Simulation summary

Calculations on the holmium tin telluride Ho₄SnTe₃ (I4/mmm) with isotropic Eliashberg theory in r2SCAN yield a T_c obtained from the isotropic Eliashberg equations with the r²SCAN functional of 0.0 K.